First-principles data

Compound & Symmetry & Theory & Volume per atom [A^3/atom] \\
\hline
monoclinic Al6 O1 Si8 Sr13 & C2/m & r2SCAN & 28 \\